MnSi2O5 (C2/c) (spins alternating (001) planes) was studied in PBEsol+U (remark: doubtful: it includes the strain energy of another functional's geometry), where its energy relative to the ferromagnetic start equals -4.51 meV per Mn atom.
AgAuO (Cmme, No. 67) was studied in PBEsol, where its mean electron mass equals 0.42 m_e.